Calculated properties

Si(100)(2×1) with two H atoms per dimer (one on each Si), etch step (*O)(*Si)(*SiH)SiH + HCl(g) → (*Si)(*SiH)SiHCl + *OH (HCl breaking the Si-O back bond; O inserted in one of its back bonds), A_cell = 1.18 nm² by RPBE//r2SCAN+rVV10 (remark: not checked against measurements) => binding energy of the reactant to the surface (negative if bound) 0.03 eV, product energy relative to the separated reactants 0.85 eV
(101) face of α-cristobalite (SiO2) bearing 4.9 single silanols (≡Si–OH) per square nanometre, reaction O-H* + SiHCl3 → O-SiCl3* + H2 (first ligand exchange), A_cell = 1.63 nm² by RPBE//r2SCAN+rVV10 (remark: not checked against measurements) => initial-state adsorption energy ΔE_ads (negative if energetically favourable) 0.20 eV, overall reaction energy ΔE (isolated reactants → isolated products) -0.69 eV, energy of the adsorbed products relative to the separated reactants, prior to desorption -0.68 eV, gaseous product desorption energy -0.01 eV